DFT results

When the initial uptake of tetraisopropoxohafnium with no inhibitor on pristine Cu(111) compared to a-Ta2O5 with a surface OH density of 4.7 per nm² (at 10 Pa precursor) is calculated with transition-state theory on rev-vdW-DF2//r2SCAN+rVV10 (no better than guessing on published processes) (remark: this method missed its lab check on sticking probabilities; first steps on ideal surfaces, not a film's selectivity; one patch of a glass that a learned potential made; the limits are for a further step that takes 1 s or no time; the slab has a lower form; this approach missed its lab check on selectivity; uptake on Cu(111) may be too high; uptake on Ta2O5 may be too high), the lower limit of the common logarithm of the Cu(111)-to-Ta2O5 uptake-rate ratio at 150 °C is -2.8, the lower limit of the common logarithm of the Cu(111)-to-Ta2O5 uptake-rate ratio at 250 °C is -3.8, the lower limit of the common logarithm of the Cu(111)-to-Ta2O5 uptake-rate ratio at 350 °C is -4.4, the upper bound of log_10(r_Cu(111)/r_Ta2O5), r = uptake rate, at 150 °C is 0.0, the upper bound of log_10(r_Cu(111)/r_Ta2O5), r = uptake rate, at 250 °C is -0.7 and the upper bound of log_10(r_Cu(111)/r_Ta2O5), r = uptake rate, at 350 °C is -1.7.